First-principles data

* AgAu(CN)<sub>4</sub> [P2/c]: r2SCAN ΔE<sub>f</sub> 0.56 eV atom⁻¹
* SrP<sub>3</sub>N<sub>6</sub>H [P2<sub>1</sub>/c]: r2SCAN shifted to the HSE06 gap photon energy at which the direct absorption coefficient reaches 1 μm⁻¹ 5.95 eV, calculated absorption edge offset above E<sub>g</sub> 0.08 eV, photon energy at which the direct absorption coefficient reaches 10 μm⁻¹ 6.36 eV, direct contribution to the absorption coefficient at 589 nm 0.00 per μm, theoretical maximum power conversion efficiency of a 0.5 μm thick solar cell from direct absorption 0.0 %
* C<sub>5</sub>H<sub>9</sub>NO [P2<sub>1</sub>/c]: r2SCAN+rVV10 volume 7.6 Å³ per atom
* NiIrZn [C2/m]: r2SCAN imaginary part of the interband dielectric function at 3 eV 14, imaginary part of the interband dielectric function at 5 eV 6.5
* Eu2MgNpO6 [C2/m]: r2SCAN+U (remark: One compound that might be among its lowest competing phases, Eu4Np3O12 (structure by analogy, space group P1, with 19 atoms in its primitive cell), went uncalculated, so the energy above the hull may be too low) E_above_hull 76 meV per atom
* C13H10ClNO [P-1]: r2SCAN+rVV10 average electron effective mass 6.20 m_e
* Ni<sub>2</sub>FeGeO<sub>6</sub> [P1]: HSE06 largest unsigned sphere-projected magnetic moment among iron sites 3.96 Bohr magnetons, largest unsigned sphere-projected magnetic moment among nickel sites 1.67 Bohr magnetons, largest unsigned sphere-projected magnetic moment among oxygen sites 0.11 Bohr magnetons
* PdBi<sub>2</sub> [I4/mmm]: r2SCAN+rVV10 CIELAB lightness L* 82, a* coordinate in CIELAB color space -1, CIELAB yellow-blue coordinate b* -1, C* 1
* Ta<sub>2</sub>VW<sub>5</sub> [I4/mmm]: r2SCAN plasma frequency 7.13 eV, Fermi-surface rms average of v<sub>F</sub> 8.43 ×10⁵ m/s, figure of merit ρ<sub>0λ</sub> 8.54 ×10⁻¹⁶ Ω m², lowest Drude plasma frequency 7.11 eV, maximum Drude plasma frequency 7.17 eV, product of resistivity and electron mean free path along the most favourable axis 8.49 ×10⁻¹⁶ Ω m²
* Au<sub>2</sub>Zn [P6<sub>3</sub>/mmc]: r2SCAN number of electrons in occupied 5d states per Au atom 9.8, occupied Au 5d band center relative to the Fermi level -4.79 eV, number of electrons in occupied 3d states per Zn atom 10, occupied Zn 3d band center relative to the Fermi level -7.76 eV
* Ca2Rh5InAs2 [P4/mbm]: r2SCAN CIELAB lightness L* 78, a* coordinate in CIELAB color space -2, CIELAB yellow-blue coordinate b* 8, C* 8
* Rb<sub>2</sub>MgBr<sub>4</sub> [I4/mmm]: r2SCAN+rVV10 bulk modulus K 21 GPa
* Ba<sub>2</sub>ScCl<sub>7</sub> [P2<sub>1</sub>/c]: r2SCAN+rVV10 volume 27.5 Å³ per atom
* full-Heusler Fe<sub>2</sub>TiSn: r2SCAN size of the spin moment per iron atom with spin-orbit interaction included 2.17 Bohr magnetons
* Rb<sub>2</sub>SiS<sub>4</sub> [C2/m]: r2SCAN+rVV10 V<sub>zz</sub> at the Si nucleus -4.16 ×10²¹ V/m², η<sub>Q</sub>(Si) 0.31
* NiCu [P-6m2]: r2SCAN (remark: metallic, and in good metals electrons carry most of the heat) carrier thermal conductivity at room temperature according to the Wiedemann–Franz law 170 W m-1 K-1, ratio of bulk modulus to shear modulus 2.62, longitudinal sound velocity 5.58 km s⁻¹, transverse sound velocity 2.81 km s⁻¹, average acoustic velocity 3.15 km s⁻¹, Debye temp. 423 K, minimal lattice thermal conductivity (k<sub>min</sub>) 1.3 W m-1 K-1
* K<sub>3</sub>AmSb<sub>2</sub>O<sub>6</sub> [P-3m1]: r2SCAN shortest Sb–O bond length 1.94 Å, shortest Am–O bond length 2.33 Å, shortest K–O bond length 2.87 Å
* LiUTiS<sub>4</sub> [Imma]: r2SCAN ΔE<sub>f</sub> -1.69 eV atom⁻¹
* LiAc<sub>3</sub>Cr<sub>2</sub>O<sub>9</sub> [C2]: HSE06 calculated minimum direct energy gap 2.62 eV, calculated band gap including spin-orbit coupling 2.57 eV
* Sr<sub>2</sub>Rh<sub>12</sub>As<sub>7</sub> [P-6]: r2SCAN shortest Rh–As bond length 2.35 Å, shortest Sr–As bond length 3.13 Å
* C<sub>7</sub>H<sub>7</sub>BN<sub>2</sub>O [P2<sub>1</sub>/c]: r2SCAN+rVV10 conduction-band effective mass along b 3.3 m_e, effective mass m<sub>n</sub>* for electrons 22° away from [101] 15 m_e
* LaZrGe [I4/mmm]: r2SCAN imaginary part of the interband dielectric function at 3 eV 13, imaginary part of the interband dielectric function at 5 eV 8.1
* BaMg<sub>10</sub>Zn<sub>2</sub> [Fmmm]: r2SCAN imaginary part of the interband dielectric function at 3 eV 5.5, imaginary part of the interband dielectric function at 5 eV 1.3
* Sc<sub>3</sub>Zr<sub>3</sub>MnBi<sub>2</sub> [P-62m]: r2SCAN average atomic basin volume of scandium from Bader analysis 13.9 Å³, average atomic basin volume of zirconium from Bader analysis 21.1 Å³, average atomic basin volume of manganese from Bader analysis 28.5 Å³, average atomic basin volume of bismuth from Bader analysis 38.8 Å³
* GaS2 [P-1]: r2SCAN+rVV10 hydrostatic pressure coefficient of the energy gap 15.5 meV/GPa, calculated band gap volume deformation potential -0.30 eV, calculated rate of change of the minimum vertical gap with the natural logarithm of volume -0.98 eV, bulk modulus 19.2 GPa
* Sc4Pd3Ge [R-3m]: r2SCAN CIELAB lightness L* 67, a* coordinate in CIELAB color space 7, CIELAB yellow-blue coordinate b* 7, C* 9
* Tb<sub>3</sub>FeGaS<sub>7</sub> [P6<sub>3</sub>]: r2SCAN electron density-of-states effective mass 6.7 m_e, conduction band effective density of states N<sub>c</sub> at room temperature 4.3e+20 cm^-3, CB1–CB2 separation within the CBM spin channel 0.21 eV, valence-band hole effective mass 4.1 m_e, m<sub>dh</sub>* 4.1 m_e, hole effective density of states (Nv) at room temperature 2e+20 cm^-3
* LaNiRhSnAs [P4/nmm]: r2SCAN density of states at the Fermi energy including spin-orbit interaction 0.57 per eV per atom
* Mg<sub>4</sub>CdTe<sub>5</sub> [P3m1]: r2SCAN+rVV10 mean net atomic charge of Mg from Bader analysis 1.61 e, mean net atomic charge of Cd from Bader analysis 0.62 e, mean net atomic charge of Te from Bader analysis -1.41 e
* Ba4AgZn [P4/mmm]: r2SCAN+rVV10 V<sub>zz</sub> at the Ag nucleus 1.49 ×10²¹ V/m², η<sub>Q</sub>(Ag) 0.00, V<sub>zz</sub> at the Zn nucleus 1.25 ×10²¹ V/m², η<sub>Q</sub>(Zn) 0.00, size of the Zn NMR quadrupolar coupling C<sub>Q</sub> 3.69 MHz, highest-frequency Zn NQR line 1.11 MHz
* TaFeRuIr [Pmmm]: r2SCAN ΔE<sub>f</sub> -0.37 eV atom⁻¹
* NaLi3Pa2S6 [C2/m]: HSE06 calculated minimum direct energy gap 1.54 eV